ordered Pb2CdS1.5Se1.5 (space group C2/m); PBEsol (remark: doubtful: the gap is so narrow that the bands may be inverted); electron effective mass 0.17 m0
TiVCN (space group R3m), at p = 2.5 GPa; HSE06; calculated VBM–CBM gap 0.00 eV